formula; space group; case; functional; remark; result; experiment
PtCo3Fe2; Cmmm; biaxial ε_∥ = -1%, (001) plane; DFT-PBE; -; "lattice constant a 4.128 Å; lattice constant b 12.26 Å; lattice constant c 2.887 Å; density 10.99 g/cm³; mean distance to the nearest neighbour 2.447 Å; shortest distance from Co to its first shell of neighbours 2.423 Å"; -
PtAu; P4/mmm; -; WC; -; calculated band gap 0.00 eV; Au0.5Pt0.5 (alloy): band gap 0 eV (metallic, no gap)
CdMgS2; R3m; biaxial ε_∥ = +3%, (10-10) plane; DFT-PBEsol; -; "energy relative to the unstrained cell 10.10 meV/atom; mean in-plane stress, positive in tension 2.363 GPa"; -
CdF2; -; two-dimensional crystal; PBE+D3; doubtful; hole mass (harmonic mean over directions) 1.996 m_e; -